When an Ag(Al)^0 center in Ag5Al [P4/mmm] (24-site supercell, μ_Ag at the Ag-rich limit) is calculated with rVV10 (remark: doubtful: it includes the strain energy of another functional's geometry), the defect formation energy is 0.16 eV.
When a V(N)^0 center (next to 2 In and 4 Sc) in YSc4In3N8 [C2/m] (32-atom supercell, referenced to the pure elements) is calculated with r²SCAN, the defect formation energy is 3.10 eV.
When a neutral Rh vacancy (site 3 of 4) in Ti2Rh9Zn [P4/mmm] (48-atom cell, from the pure elements) is calculated with r²SCAN, the defect formation energy is 2.29 eV.
When an As(P)^0 center (site 4 of 5) in In3Al3P5As [Pmm2] (24-atom supercell, referenced to the pure elements) is calculated with r²SCAN, the defect formation energy is 0.13 eV.
We ran GGA-PBEsol on a neutral Zr vacancy (13-fold site) in Zr6CoSn2 [P-62m] (27-atom cell, from the pure elements) and found that its defect formation energy is 2.65 eV.
When a neutral Co vacancy in Rb2Co2NiS4 [Fmmm] (36-atom cell, from the pure elements) is calculated with GGA-PBEsol, the defect formation energy is 1.51 eV.
We ran r2SCAN+D4 on a Bi(Sb)^0 center in Bi2Sb2S3 [R-3m] (28-atom supercell, referenced to the pure elements) and found that its defect formation energy is 0.01 eV.
We ran GGA-PBEsol on a neutral Sr vacancy in SrPdRhGe2 [I-4m2] (25-atom cell, from the pure elements) and found that its defect formation energy is 3.20 eV.
We ran rev-vdW-DF2 on a V(Ir)^0 center in TaIrRh [P6_3/mmc] (36-atom supercell, referenced to the pure elements) (remark: doubtful: it includes the strain energy of another functional's geometry) and found that its defect formation energy is 2.59 eV.
We ran GGA-PBEsol on an Ir(i)^0 center in Ca3Ir2Si4 [C2/m] (27-atom supercell, referenced to the pure elements) and found that its defect formation energy is 0.95 eV.
We ran SevenNet-0 (machine-learned potential) on a Cu(i)^0 center in In2AlN3 [Cm] (36-atom supercell, referenced to the pure elements) and found that its defect formation energy is 2.87 eV.
We ran GGA-PBEsol on a neutral In vacancy in Ti5In [P-62m] (36-atom cell, In-rich) and found that its defect formation energy is 3.27 eV.
When a C(i)^0 center in AlB2-type UB2 (36-site supercell, μ_U at the U-rich limit) is calculated with MACE-MPA-0 (machine-learned potential), the defect formation energy is 3.02 eV.
We ran GGA-PBEsol on a V(S)^0 center (site 2 of 7) in a sheet of ordered HfS1.75Se0.25 (36-atom supercell, referenced to the pure elements) (remark: doubtful) and found that its defect formation energy is 3.32 eV.
When an Al(Ga)^0 center (site 1 of 2) in InGa3Al4As8 [C2] (32-atom supercell, referenced to the pure elements) is calculated with GGA-PBEsol, the defect formation energy is -0.27 eV.
We ran PET-OMat-S (machine-learned potential) on a C(N)^0 center in Hf2Ta2C3N [Pmmm] (32-atom supercell, referenced to the pure elements) and found that its defect formation energy is 1.20 eV.
When a Ga(i)^0 center in La8Ga2Si [P-1] (33-atom supercell, referenced to the pure elements) is calculated with GGA-PBEsol, the defect formation energy is -0.54 eV.
When a Rh(Bi)^0 center (5-fold site) in RhPt2Bi4 [C2/m] (28-atom supercell, referenced to the pure elements) is calculated with PET-OMAD-S (machine-learned potential), the defect formation energy is 2.40 eV.
When a Nb(Sc)^0 center in Sc2NbZn [P4/mmm] (32-atom supercell, referenced to the pure elements) is calculated with HSE06 (remark: doubtful: it includes the strain energy of another functional's geometry), the defect formation energy is 0.54 eV.
When a V(Ag)^0 center (site 3 of 4) in Ag7Cu2 [C2/m] (36-site supercell, μ_Cu at the Cu-rich limit) is calculated with optB88-vdW (remark: doubtful: it includes the strain energy of another functional's geometry), the defect formation energy is 0.95 eV.
When a V(Ga)^0 center (site 3 of 3) in Ga3AlNAs3 [Pm] (32-atom supercell, referenced to the pure elements) is calculated with r²SCAN, the defect formation energy is 2.63 eV.
When a neutral S vacancy (site 2 of 3) in Ba2VS4 [P21/m] (28-atom cell, from the pure elements) is calculated with r2SCAN+D3(BJ)-ATM (remark: doubtful: it includes the strain energy of another functional's geometry), the defect formation energy is 3.70 eV.
When a neutral Ta-on-Nb antisite (site 3 of 4) in Ta4Nb4AsP7 [Cm] (32-atom cell, from the pure elements) is calculated with MS-PBEl (remark: doubtful: it includes the strain energy of another functional's geometry), the defect formation energy is 0.22 eV.
We ran optB88-vdW on a V(Se)^0 center (site 5 of 5) in Nb2Se9 [C2/c] (44-site supercell, μ_Se at the Se-rich limit) (remark: doubtful: it includes the strain energy of another functional's geometry) and found that its defect formation energy is 0.88 eV.
We ran GGA-PBEsol on a V(Al)^0 center (site 3 of 3) in La2Au3GaAl4 [P-4m2] (30-atom supercell, referenced to the pure elements) (remark: doubtful) and found that its defect formation energy is 1.68 eV.
We ran PET-OMat-S (machine-learned potential) on a V(Al)^0 center (site 3 of 3) in Ba2Ag3InAl4 [P-4m2] (30-atom supercell, referenced to the pure elements) and found that its defect formation energy is 0.47 eV.
We ran SevenNet-0 (machine-learned potential) on a V(Te)^0 center (4-fold site) in RuFeTe4 [P2/m] (24-atom supercell, referenced to the pure elements) and found that its defect formation energy is 2.32 eV.
When a V(Pt)^0 center in La4PtZn3 [P4/mmm] (32-atom supercell, referenced to the pure elements) is calculated with r2SCAN+rVV10, the defect formation energy is 2.36 eV.
When a neutral Sb vacancy (site 1 of 4) in Ga2Al5Sb7 [I-4m2] (28-atom cell, from the pure elements) is calculated with HSE06 (remark: doubtful: it includes the strain energy of another functional's geometry), the defect formation energy is 3.32 eV.
We ran r2SCAN+rVV10 on a V(Sb)^0 center (next to 3 S and 3 Se) in ordered Sb2S1.5Se1.5 [P2_1/m] (40-atom supercell, referenced to the pure elements) (remark: doubtful: it includes the strain energy of another functional's geometry) and found that its defect formation energy is 2.80 eV.
When a V(Rh)^0 center in Mg6RhAg [I4/mmm] (72-atom supercell, referenced to the pure elements) is calculated with PET-OMat-S (machine-learned potential), the defect formation energy is 1.50 eV.
When a V(Mo)^0 center (next to 3 Co, 10 Mo and 1 Ti) in TiMo6Co [C2/m] (24-atom supercell, referenced to the pure elements) is calculated with GGA-PBEsol, the defect formation energy is 2.51 eV.